Calculated properties

Calculations on C on O's site with added H near the interface of amorphous SiO2 on amorphous InGaZnO4 (4.0 Å into the amorphous InGaZnO4 from interface 1) with HISS (remark: one site in one model; one charge is only metastable; the passivant doesn't stay bonded at the defect; includes a wider rearrangement of the stack; an unsure charge correction; its depth differs with its charge; the same calculation in HSE06 missed its lab check) yield a transition level above valence band of amorphous InGaZnO4 (+7/+6) of 4.97 eV and a transition level above valence band of amorphous InGaZnO4 (+5/+4) of 5.78 eV.